Computed values

Fe1 Ni1 Pt6 [P4/mmm, #123] (+1% biaxial strain in the (001) plane) was studied in DFT-PBEsol (remark: doubtful), where its degree of spin polarisation around EF equals -24.31 %. Within r²SCAN-L, CuGaO2 [Pm] is found to have a degree of spin polarisation around EF of -15.40 % and a max. atomic spin moment ms of 0.126 μ_B. Within r²SCAN+rVV10, Hf1 Mo1 O6 Sr2 [Fm-3m, #225] (on the lattice of Ba2HfMoO6) is found to have a degree of spin polarisation around EF of 100 % and a max. atomic spin moment ms of 1.661 μ_B. Within DFT-r2SCAN, SrEuAg4Sn4 [P4mm] is found to have a degree of spin polarisation around EF of 39.92 % and a max. atomic spin moment ms of 6.519 μ_B. Pd12 Ta1 Ti1 V2 [I4/mmm, #139] was studied in DFT-r2SCAN (remark: doubtful: the average over energy may be far from the value at the Fermi level itself, and can even change the other way), where its degree of spin polarisation around EF equals 67.83 %. Ni1 Rh3 [P63/mmc, #194] was studied in DFT-PBEsol, where its degree of spin polarisation around EF equals -14.42 %. Within DFT-PBEsol, La1 N4 Sm3 [Pm-3m, #221] (-2.4% uniaxial strain along [110]) is found to have a degree of spin polarisation around EF of 98.73 %, a max. atomic spin moment ms of 5.074 μ_B, an E_strained − E_unstrained of 5.723 meV atom⁻¹ and a uniaxial stress (tension positive) of -4.742 GPa. Within DFT-PBEsol, Ce1 Ni3 Pd1 Pt1 [Imma, #74] is found to have a degree of spin polarisation around EF of -11.03 % and a max. atomic spin moment ms of 0.145 μ_B. Ba2 Ir1 O6 Sc1 [P4/mmm, #123] (P4/mmm order with 67% unlike pairs) was studied in DFT-r2SCAN (remark: doubtful), where its degree of spin polarisation around EF equals -57.28 %. Within DFT-r2SCAN, Nb3CrN4 [R-3m] (on the lattice of Hf3CrN4) is found to have a degree of spin polarisation around EF of 14.83 %. Hf2 Mo1 S6 [R-3, #148] (at 2 GPa) was studied in LDA (VWN), where its degree of spin polarisation around EF equals 19.92 % and its max. atomic spin moment ms equals 0.626 μ_B. Within MS0, VTiMoS6 [P3m1] is found to have a degree of spin polarisation around EF of 4.87 % and a max. atomic spin moment ms of 1.045 μ_B. Within DFT-r2SCAN, Cr4 Ga1 Tl1 [P4/nmm, #129] (remark: doubtful) is found to have a degree of spin polarisation around EF of -1.58 % and a max. atomic spin moment ms of 3.246 μ_B. F6 Rb1 Ru1 Tl1 [F-43m, #216] (on the lattice of KTlRuF6) was studied in DFT-r2SCAN, where its degree of spin polarisation around EF equals -100 % and its max. atomic spin moment ms equals 1.541 μ_B. Within DFT-r2SCAN, Fe1 Hf1 Pd6 [P4/mmm, #123] (on the lattice of HfTiPd6) is found to have a degree of spin polarisation around EF of -25.44 % and a max. atomic spin moment ms of 3.668 μ_B. Within DFT-PBEsol, MnFe5CoGe [P2/m] is found to have a degree of spin polarisation around EF of 2.94 % and a max. atomic spin moment ms of 2.401 μ_B. Cl6 Cs2 Cu1 Ni1 [P-3m1, #164] (on the lattice of Rb2CuNiCl6) was studied in DFT-r2SCAN (remark: doubtful), where its degree of spin polarisation around EF equals -99.99 %. Within HISS, Ge6 Mn6 Zr1 [P6/mmm, #191] (spins parallel) (remark: doubtful) is found to have a degree of spin polarisation around EF of -3.50 %. Within MGGAC, Al2 Co3 Fe1 [P4/mmm, #123] (-0.5% uniaxial strain along [001]) (remark: doubtful) is found to have a degree of spin polarisation around EF of 30.42 %. Gd3S2F4 [I4/mmm] (+3% uniaxial strain along [001]) was studied in WC, where its degree of spin polarisation around EF equals -97.97 % and its max. atomic spin moment ms equals 6.723 μ_B. CrC (chromium monocarbide) [Fm-3m, #225] (-3% biaxial strain in the (001) plane) was studied in DFT-r2SCAN (remark: doubtful), where its degree of spin polarisation around EF equals 56.98 %, its E_strained − E_unstrained equals 23.79 meV atom⁻¹ and its mean in-plane stress (negative in compression) equals -16.07 GPa. CuZrF6 (copper(II) hexafluorozirconate) [R-3, #148] was studied in DFT-r2SCAN, where its degree of spin polarisation around EF equals -100 % and its max. atomic spin moment ms equals 0.809 μ_B. SnV2S6 [C2/m] (spins ferromagnetic) was studied in DFT (LDA), where its degree of spin polarisation around EF equals 18.86 % and its max. atomic spin moment ms equals 0.630 μ_B. Cu7 Nb1 [Fm-3m, #225] was studied in DFT-PBEsol (remark: doubtful), where its degree of spin polarisation around EF equals 25.16 %.